Within harmonic transition-state theory on rev-vdW-DF2, the reaction BH3* → BH2* + H* on Mo(110) precovered with 2.3 acac per nm² (1.75 nm² cell, acac: acetylacetonate) (remark: this method missed its lab check on clean surfaces' barriers; the layer has a lower arrangement that the search missed; the barrier may be too high, as the path starts above the reactants' lowest state; any barrier to entering the layer is left out) is found to have a log10 of the reaction probability per collision from the gas (300 °C, if the layer doesn't block it) of 0.0.

the dmpd (2,4-dimethylpentadienyl) H-loss step Ru(dmpd)2* → Ru(CH3C(CH2)CHC(CH2)CH2)(dmpd)* + H* on Ru(10-15) precovered with 5.9 CO per nm² (1.69 nm² cell, dmpd: 2,4-dimethylpentadienyl) was studied in harmonic transition-state theory on r²SCAN+rVV10//rev-vdW-DF2 (remark: the same calculation in rev-vdW-DF2 missed its lab check on clean surfaces' barriers; any barrier to entering the layer is left out; may be too fast, as any rise to the separated fragments isn't counted), where its log10 of the reaction probability per collision from the gas (300 °C, if the layer doesn't block it) equals 0.0.